Simulation summary

Calculations on Fe$_{3}$Al$_{2}$Si$_{4}$(001) on top of rhombohedral molybdenum disulfide (0001) with r2SCAN+rVV10 yield a d$_{min}$ (film–substrate) of 2.13 Å and an interfacial dipole shift of -0.85 eV.